## Mg2ScRuO6 (space group Pc)
DFT-r2SCAN results
calculated Eg: 1.24 eV

## HfO₄Pb₂ (space group I4/mmm, No. 139)
DFT-HSE06 results
calculated Eg: 2.79 eV

## F₃LiMg (space group R3̄, No. 148)
DFT-r2SCAN results
calculated Eg: 8.63 eV

## AuLaO₆Se (space group P2/c, No. 13)
DFT-HSE06 results
calculated Eg: 3.51 eV